Computed values

* clean (110) surface of molybdenum, surface Mo atom (bonded to 10 Mo, and to 3 C of the adsorbate; 0.1 Å above the adsorbate-free surface's top heavy atom) beside reacted PhSH (split into C6H5S (on Mo) and H (on Mo)), at a coverage of 0.89/nm²: RPBE ΔSCF on r2SCAN+rVV10 geometries (remark: its lab check passed, but had no case like this; other products may be lower) Mo 3d5/2 binding energy (referenced to the Fermi level, calibrated to one measured line) 227.79 eV, XPS chemical shift of Mo 3d5/2 from the substrate component -0.11 eV